Computed values

crystal, case, functional, remark, quadrupole coupling C_Q of ¹⁷O [MHz]
glassy InGaZnO₄, "O atom (bonded to 1 In, 1 Ga and 2 Zn; 3.20 Å from the defect) at an O vacancy (charge 0; the missing O was bonded to 2 In, 1 Ga and 1 Zn; nearest metals Ga at 1.4 Å, In at 2.0 Å, Zn at 2.5 Å, In at 2.7 Å and Zn at 3.2 Å)", HSE06 on r2SCAN geometries, such values missed their lab check; a learned potential made the glass, -3.53